Q: What does r²SCAN give for intermetallic Ta₃Mo [Fm3̄m]?
A: The calculated density is 15.33 g/cm3, the average distance from each atom to its closest neighbor is 2.822 angstrom, the lattice parameter a is 6.517 angstrom and the mean Mo-site bond distance (CN = 8) is 2.822 angstrom.

Q: What does PET-OMat-S (machine-learned potential) give for the zirconium tungsten silicide Zr₂WSi₆ [C222]?
A: The incompressibility is 145 GPa.

Q: What does PBEsol give for the molybdenum cobalt silicide MoCoSi [P6̄2m]?
A: The V/N is 12.3 Å³/atom.

Q: What does r²SCAN give for the barium calcium mercury fluoride BaCaHgF₆ [Imm2]?
A: The V/N is 15.7 Å³/atom.

Task: estimate the N12-SX result for the indium ruthenium arsenide InRuAs [P6̄2m].
Answer: computed VBM–CBM gap 0.00 eV

Task: estimate the PBEsol+SOC result for intermetallic CoPt₃Al₄ [R3].
Answer: DOS within ~0.4 eV of EF 0.539 states/eV per atom

Q: What does MACE-MPA-0 (machine-learned potential) give for intermetallic CdY₂Ag [P4/mmm] (+2.4% biaxial strain in the (001) plane, other dimensions held)?
A: The lowest Γ-point phonon frequency excluding acoustic modes (imaginary reported as negative) is 71.20 cm-1.

Task: estimate the HSE06 result for intermetallic TiIrCoAl [F4̄3m] (at 16 GPa).
Answer: V/N 12.6 Å³/atom

Task: estimate the PET-OMAD-S (machine-learned potential) result for ordered TiPtGe₀.₅Si₀.₅ [R3m] (remark: without LO-TO splitting).
Answer: highest-frequency Γ mode without LO–TO splitting 332 cm-1

Task: estimate the PBEsol result for intermetallic MgLaZn₂Ga [I4̄m2].
Answer: room-temperature resistivity 28.7 μΩ·cm

Q: What does HSE06 give for the zinc tin selenide Zn₂SnSe₄ [I4̄] (at 3 GPa)?
A: The computed VBM–CBM gap is 1.83 eV.

Task: estimate the r²SCAN result for monoclinic Cu2SiS3 [Cc] (+3.6% shear strain between [010] and [100]) (remark: without LO-TO splitting).
Answer: highest-frequency Γ mode without LO–TO splitting 556 cm-1

Task: estimate the SCAN result for the strontium cadmium oxide Sr₂CdO₃ [Immm] (remark: doubtful: it includes the strain energy of another functional's geometry).
Answer: formation energy from the elements -2.44 eV atom⁻¹

Task: estimate the PBEsol result for ordered In₀.₅Al₀.₅Sb [P3m1].
Answer: V/N 31.9 Å³/atom

Q: What does rVV10 give for Ga₂Se₂Te [R3̄m] (-0.5% biaxial strain in the (0001) plane)?
A: The DOS within ~0.2 eV of EF is 0.318 states/eV per atom, the E_strained − E_unstrained is 0.400 meV per atom and the mean in-plane normal stress in the tension-positive convention is -0.559 GPa.

Task: estimate the MACE-MPA-0 (machine-learned potential) result for intermetallic TiRuAl [Cmcm].
Answer: VRH shear modulus G 56.40 GPa, isotropic Young's modulus in the Voigt–Reuss–Hill (VRH) scheme 150.1 GPa, Poisson's ratio νH in the Hill approximation 0.331, isotropic aggregate VP 5.910 km/s, S-wave velocity of the polycrystalline material 2.972 km/s and Debye temperature derived from elastic moduli 400.2 K